Calculated properties

Formula & Symmetry & Method & Result \\
\hline
FrPtSb & P21/c & r2SCAN+rVV10 & states at the Fermi level per eV per atom of its element (Pt 5d) 0.18; states at the Fermi level per eV per atom of its element (Sb 5s) 0.011; states at the Fermi level per eV per atom of its element (Sb 5p) 0.47 \\
V3MoRu2 & P4/mmm & DFT (r2SCAN) & colour CIELAB (L*) 82; colour CIELAB (a*) 0.00; colour CIELAB (b*) -1; colour CIELAB (C*) 1 \\
cesium strontium manganese iodide (CsSrMnI$_{6}$) & #1 & r2SCAN+U+rVV10 & formation energy -1.30 eV per atom \\
Ba-Ca-Mg compound BaCa$_{14}$Mg & #38 & DFT (r2SCAN) & volume 43.0 Å³ per atom \\